Calculations on the etch step (*N)2(*NH)TiF + HF(g) + H2O(g) → (*N)2TiF2···*NH2 + H2O(g) (HF adding across the Ti-N back bond (to *NH), with H2O as the proton's relay; Ti in place of the reacting Si atom) on β-Si3N4(0001) surface with 6.0 NH2 groups and 6.0 NH groups per nm² (1.50 nm² cell) with transition-state theory on HSE06-D3(BJ)//r²SCAN+rVV10 (remark: r2SCAN+rVV10 missed its lab check on barriers; a lower path may exist) yield a log10 of the rate constant of crossing the barrier in s⁻¹ (from the adsorbed state, 25 °C) of -4.1, a log10 of the rate constant of crossing the barrier in s⁻¹ (from the adsorbed state, 250 °C) of 3.2 and a log10 of the rate constant of crossing the barrier in s⁻¹ (from the adsorbed state, 600 °C) of 7.1.

With transition-state theory on HSE06-D3(BJ)//r²SCAN+rVV10, we obtain for the etch step (*O)2SiF(OH) + HF(g) + NH3(g) → (*O)2SiF2 + H2O(g) + NH3(g) (HF replacing OH, with NH3 as the proton's relay) on α-quartz SiO2(0001) with 9.7 geminal silanols per nm² (1.44 nm² cell) (remark: r2SCAN+rVV10 missed its lab check on barriers; a higher saddle may lie on the way; a proton is already shared or passed in the adsorbed state; the products lie above the transition state; the saddle covers only a later part of the step; the saddle may be that of another motion) a log10 of the rate constant of crossing the barrier in s⁻¹ (from the adsorbed state, 25 °C) of 1.0, a log10 of the rate constant of crossing the barrier in s⁻¹ (from the adsorbed state, 250 °C) of 6.8 and a log10 of the rate constant of crossing the barrier in s⁻¹ (from the adsorbed state, 600 °C) of 9.9.